First-principles data

Formula & Space group & Functional & Volume per atom [Å3/atom] \\
\hline
Li$_{4}$CuAl$_{4}$Si$_{3}$ & P$\bar{4}$3m & DFT-r2SCAN & 17.0 \\
SrSnSb2 & I-42d & DFT-r2SCAN & 37.6 \\